DFT results

| Crystal | Case | Functional | Height gain of the ZnF after 13.54 fs [Å] | Height gain of the ZnF after 24.92 fs [Å] | Height gain of the ZnF after 40.88 fs [Å] | Height gain of the ZnF after 62.09 fs [Å] | Height gain of the ZnF after 88.87 fs [Å] | Height gain of the ZnF after 124.86 fs [Å] |
|---|---|---|---|---|---|---|---|---|
| initially bare wurtzite ZnO(10-10), then modified (O replaced by 2 F: 0.7 per nm²) | recoil ejection of ZnF from the surface, kick along the outward normal to the group ZnF as a whole with ligands that it shared with its neighbours, which has 2 Zn-O, 1 Zn-F and 1 F-Zn bonds to the surface and whose Zn lies 1.36 Å below the highest atom, 1.34 nm² cell at 0 K, one trajectory after a recoil of 8.314 eV | r2SCAN molecular dynamics | 0.570 | 1.01 | 1.52 | 2.06 | 2.53 | 3.02 |